Calculated properties

formula; symmetry; case; theory; result
AcNaSe4Si; Ama2; -; r2SCAN meta-GGA; total magnetic moment per atom 0.00 μ_B/atom
Y-doped Au Σ11(113) grain boundary; -; -; our DFT code (PBE); "GB energy 0.052 J/m^2; work of separation per unit area 1.77 J/m^2; segregation energy E_seg of the most weakly bound solute atom -0.101 eV; excess free volume per unit boundary area 0.681 Å"
Cl5Cs3ISc; P2_1/m; -; HSE06 hybrid DFT; calculated electronic band gap 4.68 eV
Ti3Mo2Ga3; P63/mcm; interstitial He; r2SCAN meta-GGA; "He binding energy (one added atom) -2.08 eV; relaxation volume Ω_rel of an interstitial helium atom 7.3 Å³; net spin moment change of the simulation cell after inserting one helium atom 0.00 μ_B"
Ca2GePd3(0001) surface; R-3m; -; r²SCAN+rVV10; electron work function 2.83 eV
GaSb (ε = +0.3%); -; -; VASP (HSE06, coarse mesh); "bimolecular radiative recombination coefficient B 1.56 10⁻¹⁰ cm³/s; log10(direct Auger coefficient Cn) -29.84 cm⁶/s; log10 of the direct hole-hole-electron Auger recombination coefficient -28.81 cm⁶/s; valley offset ΔE from Γ to the lower of X and L 0.201 eV"
TaC (B1) for C richness = 1; -; -; VASP (PBEsol); "relative surface area of {100} faces 100 %; averaged work function 3.67 eV; facet-to-facet variation in work function 0 meV; average surface stress f 5.24 N/m"
B2MgNi3; P6_222; -; r2SCAN meta-GGA; "volumetric mass density 6.26 g/cm3; formation energy with respect to competing phases -118 meV per atom; E_coh per atom 5.07 eV atom⁻¹; density of states at the Fermi level 0.21 per eV per atom"